Calculated properties

* amorphous oxide of In and Ga in the atomic ratio 1:2, O atom (bonded to 2 In and 1 Ga; 2.70 Å from the defect) at interstitial H (charge -1; as a hydroxyl; nearest metals In at 2.4 Å, In at 2.7 Å, In at 2.7 Å, In at 2.8 Å and In at 3.0 Å): HSE06 on r2SCAN geometries (remark: such values missed their lab check; a learned potential made the glass; it may ionize in a larger cell; metals trap two of the electrons, and in HSE06 such forms are almost never as stable as charge +1; includes a lasting rearrangement of the glass) ¹⁷O quadrupolar coupling constant C_Q 5.44 MHz
* freestanding (001)-oriented HfO₂ thin film 2 cation layers thick, cut from the ferroelectric orthorhombic Pca2_1 phase, c is the polar axis, no adsorbates, in-plane lattice allowed to relax, areas and surface polarity labels refer to the as-cut slab: one-shot HSE06 on r2SCAN+rVV10 orbitals and geometries (remark: not checked against measurements; the film left that phase as it relaxed, and what it became depends on the search; the k-mesh can miss a band edge) ionization energy at the positive polar face 9.54 eV, ionisation potential at the negatively polarised face 9.54 eV, depth of the conduction band minimum below the vacuum level of the positive polar face 2.63 eV, P− surface electron affinity 2.63 eV, calculated energy gap (counting any surface states) 6.91 eV
* CCHCHCHCO on the (111) surface of platinum: rev-vdW-DF2 shortest C–Pt bond length between adsorbate and surface 1.97 Å, maximum C-C bond length within the adsorbate 1.51 Å, largest C-H bond length inside the adsorbate 1.10 Å, intramolecular C–O bond length of the adsorbed species 1.20 Å
* HCl adsorbed on GaAs(100)-(2×2), ending in As-S pairs, molecularly adsorbed at 0.78 per nm²: rev-vdW-DF2//r2SCAN+rVV10 (remark: not checked against measurements) adsorption energy, negative when adsorption is favourable -0.35 eV
* hexagonal wurtzite Al₀.₇₅Sc₀.₂₅N having Mg on 6.25% of its cation sites and compensating vacancies on 2.08% of its N sites, σ = 0, Al₃₃Sc₁₂Mg₃N₄₇ SQS (one configuration), homogeneous P reversal, wurtzite → h-BN-like → inverted wurtzite: r2SCAN+rVV10 Ps = ΔP/2 along the c axis 107.7 μC/cm2, average relative displacement of anions and cations on polarization reversal 1.034 Å, path-averaged dynamical charge of the anion -3.03 e
* uncovered (111) face of CoSi₂ with a terminal silicon–cobalt–silicon trilayer, O atom (in C4H10AlO; bonded to C and Al, and to Si of the surface) of reacted AlMe2(OiPr) (split into C4H10AlO (on Co and Si) and CH3 (on Si)), adsorbed at an areal density of 0.91/nm²: PBEsol ΔSCF on r2SCAN+rVV10 geometries (remark: its lab check passed, but had no case like this; other products may be lower) binding energy Eb of the oxygen 1s level with respect to the Fermi energy after calibration to one experimental line 532.53 eV
* Si_i point defect near the SiO₂-on-Si₃N₄ interface, 6.6 Å into the amorphous Si3N4 from interface 2, bonded to 4 N at charge +4, bonded to 1 H + 2 N + 1 Si at charge -2: HSE06 (remark: one site in one model; the defect moves or rebonds away from this site) net spin magnetic moment in charge state +1 1 Bohr magnetons, nearest-neighbor distance of the Si atom, to N, charge state +1 1.722 Å, partial charge of the silicon atom from intrinsic atomic orbitals, charge state +1 1.19 e, largest Hirshfeld atomic magnetic moment, on Si, in charge state +1 0.41 Bohr magnetons
* β-Si₃N₄(0001) terminated with 6.0 NH₂ and 6.0 NH groups per nm², reaction N-H* + Hf(NEt2)4 → N-Hf(NEt2)3* + HNEt2 (first ligand exchange), cell cross-section 1.50 nm² parallel to the surface: r2SCAN+rVV10 (remark: not checked against measurements; includes a rearrangement after desorption) desorption energy E_des (gaseous product) -0.56 eV
* a-In–Ga–Zn–O with cation ratio In:Ga:Zn = 1:3:2, Ga atom (bonded to 5 O at 1.83 to 2.34 Å), no defects, quench #4: LAK on r2SCAN geometries (remark: such values missed their lab check; a learned potential made the glass) C_Q(⁷¹Ga) 22.7 MHz
* rutile-phase TiO₂, (101) film at +1% biaxial strain, space group P1, the ideal rutile cell's axes, single domain at 0 K and fixed strain: PBEsol (remark: the same calculation in r2SCAN+rVV10 missed its lab check; its symmetry isn't settled; undoped rutile TiO2 comes out much too soft) cross-plane relative permittivity εr from the D–E chord between ±1 MV/cm 403, polarisation response to a 1 MV/cm field normal to the film, in the less polarisable sense 35.57 μC/cm2, stored energy density U (E = 1 MV/cm, out of plane, stiffer polarity) 11.90 J/cm³
* electron-impact ion-pair formation from gas-phase CoClBr giving CoBr⁺ and Cl⁻: r2SCAN-D4//ωB97X-D3(BJ) (remark: not checked against measurements; an electronic state is unsure) thermodynamic threshold (T = 0 K) 9.20 eV
* gas-phase dissociative electron attachment e⁻ + Ti(NMe2)(OH)3 → Ti(OH)3 + NMe2⁻: ωB97M-V//ωB97X-D3(BJ) (remark: not checked against measurements) thermodynamic threshold (T = 0 K) 2.39 eV
* SiOCH model surface of methylated a-SiO₂ (2.8 Si-CH₃/nm², 1.4 OH/nm²), reaction ethanedithiol → C2H5S2* + H* (by S-H scission, opening one of the surface's Si-O bonds; ethanedithiol = 1,2-ethanedithiol), cell footprint 1.45 nm²: r2SCAN+rVV10 (remark: one patch of a glass that a learned potential made; the slab may have a lower form) Bader charge of the reacting Si atom at the transition state 3.26 e, Bader charge of the reacting O atom at the transition state -1.57 e, Bader charge of the reacting S atom at the transition state -0.52 e, Bader charge of the reacting H atom at the transition state 0.44 e
* TiN(111)/orthorhombic Hf₀.₅Zr₀.₅O₂/TiN(111) heterostructure with one N atom replaced by Al, electrode surface layer at interface 1, local coordination 6×Ti, areal concentration 6.3×10¹³ cm⁻²: LAK (remark: one site in one model; the defect moves or rebonds away from this site; includes another atom's leaving its site) Bader effective charge of the Al atom (negative = electrons gained) 0.36 e
* aqueous conversion of [Ge(C6H4O2)2(H2O)2] (octahedral, singlet, ligand bound by 4 phenolic O) to [Ge(C6H4O2)(C6H5O2)(OH)(H2O)2] (octahedral, singlet, ligand bound by 3 phenolic O, protonated at phenolic O), balanced by liquid water; ligand, in any protonation state: catecholate: LC-ωPBE-D3(BJ)/SMD//B3LYP-D4 with no outer waters (remark: not checked against measurements) standard Gibbs energy change (ΔG°, 25 °C) 20.6 kJ mol⁻¹
* IGZO (InGaZnO₄) (P2/m), W on the Ga site (WGa), cation-ordered cell, M = 0 μB at charge +3, M = 1 μB at charge +2: DD-r2SCAN mass-weighted lattice relaxation ΔQ between the +3 and +2 charge states 2.42 amu^½ Å, largest shift in atomic position between the relaxed +3 and +2 charge states 0.08 Å
* amorphous oxide of Ga and Zn in the atomic ratio 1:1, O atom (of a hydroxyl; neighbours Zn at 2.05 Å (which has 4 O), Zn at 2.05 Å (4 O), Ga at 2.19 Å (5 O); H at 0.977 Å; 0.98 Å from the defect) at interstitial H (charge +1; as a hydroxyl; nearest metals Zn at 2.4 Å, Zn at 2.4 Å, Zn at 2.5 Å, Ga at 2.6 Å and Ga at 2.7 Å): LAK on r2SCAN geometries (remark: such values missed their lab check; a learned potential made the glass; includes a lasting rearrangement of the glass) ¹⁷O quadrupolar coupling constant C_Q -5.67 MHz, EFG tensor asymmetry 0.44
* Ti in place of one Ir atom 3.5 Å below the Si-terminated IrSi(011) surface, axes b < a < c: rev-vdW-DF2 (remark: this method missed its lab check on pure metals) ΔE_sub (Ti from Ti(s), Ir to Ir(s)) -0.16 eV
* silicon-I, substitutional Ir (IrSi), charge 0, spin 1/2, about C3v symmetry, nucleus: Ir with 4 Si at 2.31 to 2.34 Å, part of the defect and with the most spin: DD-PBE0 on HSE06 geometries (remark: transition-metal guests' couplings missed their lab check; much of the isotropic part may be the PAW potential's error; the PAW potential made test molecules' isotropic parts too large; the orbital term is left out, and may be large; the isotropic part lacks core polarization) isotropic ¹⁹³Ir hyperfine coupling a -9.36 MHz
* the midpoint of the slip by 1/6[11-2] on (111) in a random fcc Cu0.833Al0.167 alloy, without segregation: r2SCAN (remark: rough) fault-normal dilatation 0.05 Å
* clean tungsten (110) surface, FC6H4NH2 adsorbed, cell footprint 1.13 nm²: transition-state theory on r2SCAN+rVV10 Arrhenius activation energy of molecular desorption at 250 °C 3.55 eV, log10 of the pre-exponential for desorption of the adsorbed molecule without reaction, in s⁻¹, at 250 °C 19.6, log10 k_des (k_des in s⁻¹) for desorption of the intact molecule at 150 °C -22.7, log10 k_des (k_des in s⁻¹) for desorption of the intact molecule at 250 °C -14.6, log10 k_des (k_des in s⁻¹) for desorption of the intact molecule at 350 °C -9.1, log10 k_des (k_des in s⁻¹) for desorption of the intact molecule at 450 °C -5.2
* gaseous Ta(CH2Ph)Cl4⁻, doublet, anion of: (benzyl)tetrachlorotantalum: ωB97X-D3(BJ) lowest Hirshfeld spin population on a single Cl atom 0.00, highest Hirshfeld-partitioned spin population at a single Cl center 0.06
* Ti₂AlN (titanium aluminum nitride) (P6₃/mmc), H interstitial (Hᵢ), another low-lying interstitial site, H adjacent to 3 Ti, 3 Al and 1 N, closest Ti site of the pristine host 2.03 Å away: PBEsol on rescaled r2SCAN geometries (remark: not checked against measurements) energy relative to the most stable r2SCAN site (H with 1 Al and 3 Ti neighbors) excluding zero-point energy -0.01 eV
* α-gallium nitride, Ni interstitial (Niᵢ), charge +1, spin 1/2, about Cs symmetry, nucleus: Ga with 4 N at 1.89 to 2.05 Å and 1 Ni at 2.42 Å, 2.42 Å from the atom with the most spin: HSE06 (remark: the isotropic part lacks core polarization) ⁶⁹Ga isotropic hyperfine coupling -13.6 MHz, Ga-69 dipolar hyperfine constant A_dip (A∥ = A_iso + 2A_dip) -0.61 MHz
* a Mo vacancy in a stack of amorphous Al2O3 between Mo(110) electrodes with 6.2 more O per nm², in the electrode's outer plane at interface 1, at a site bonded to 6 Mo + 3 O, 8.9×10¹³ per cm²: PBEsol (remark: one site in one model; only its sign was checked against measurements) ΔΦB,n (> 0 when the effective work function increases) 0.21 eV
* reaction SiH₂Br₂(g) → SiH₂Br(g) + Br(g): r2SCAN-D4//ωB97X-D3(BJ) (remark: not checked against measurements) BDE(0 K) 3.85 eV
* antiperovskite Ni₃InN, crystal structure from r2SCAN: r2SCAN with spin–orbit coupling product of bulk resistivity and electron mean free path, ρ₀λ, for constant mean free path 20.9 ×10⁻¹⁶ Ω m²
* single Na atom on freestanding pristine monolayer SnS₂ in the 1T phase, adsorption site, 48-atom periodic sheet: HSE06+rVV10 on r2SCAN+rVV10 geometries (remark: the spin state depends on the k-mesh) E_HOMO − E_vac (atom side) -4.49 eV, E_LUMO vs. vacuum level on the side with the atom -4.21 eV
* clean ruthenium (0001) surface, reaction [C6H13S]* + HfCl4 → Cl* + [C6H13S]HfCl3* at a full inhibitor layer of hexanethiol (bound by HexSH → C6H13S* + ½ H2; 5.7 per nm²), less one molecule per cell,, cell footprint 1.57 nm², gas pressure set to 10 Pa: transition-state theory on r2SCAN+rVV10 (remark: not checked against measurements; from a constrained structure, not a true saddle; the top may be a constrained point on the way into the layer; with estimated vibrations) Arrhenius activation energy of the reaction from the adsorbed state at 250 °C 0.90 eV, log10(A / s⁻¹) for the reaction from the adsorbed state at 250 °C 12.1, log10 k_fwd (k_fwd in s⁻¹, adsorbed reactant) at 250 °C 3.4, log10 of the backward rate constant (s⁻¹) at 250 °C -1.2, lg(rf / s⁻¹) per site, reverse reaction excluded, T = 250 °C -5.0
* cation–anion codoped Pca2₁ ZrO₂ (La on 3.12% of cation sites, F on 1.56% of anion sites), 0 GPa, Zr₃₁LaO₆₃F quasirandom supercell, single configuration, single domain, 1-axis on the long axis, 3-axis on the polarization vector as defined from cubic fluorite: PBEsol (remark: not checked against measurements) d33 -2.7 pm/V, d31 -2.6 pm/V, d32 -2.8 pm/V, d15 -3.4 pm/V, d24 9.9 pm/V, effective thin-film piezoelectric constant d33,f, clamped in plane, along c -4.54 pm/V
* cubic strontium titanate, Ta interstitial (Taᵢ): HSE06 + a hydrogenic model with r2SCAN's band mass (remark: a lower state may be missing; spin-orbit coupling matters here, and is left out; less sure for a partly filled d or f shell; an unsure finite-size correction; the host's gap is unsure; this method missed its lab check) (5+/4+) level relative to the valence band maximum 3.31 eV, (5+/4+) level's depth below the conduction band minimum 0.03 eV
* amorphous In-Ga-Zn oxide (In:Ga:Zn = 3:1:1), In atom (neighbours O at 2.10, 2.18, 2.20 and 2.21 Å; nearest metal In at 3.09 Å; 1.87 Å from the defect) with the most spin in its sphere at an O vacancy (charge +1; the missing O was bonded to 3 In; nearest metals In at 1.9 Å, In at 2.1 Å, In at 2.7 Å, Zn at 3.2 Å and In at 3.6 Å): LAK on r2SCAN geometries (remark: not checked against measurements; a learned potential made the glass; the isotropic part lacks core polarization; this form is never the stable one in HSE06) isotropic hyperfine parameter a for In-115 2044 MHz, A_min(¹¹⁵In) (hyperfine principal value of smallest magnitude) 1963 MHz, ¹¹⁵In HFCC (intermediate-magnitude principal component) 1965 MHz, largest-magnitude principal value of the ¹¹⁵In hyperfine tensor 2204 MHz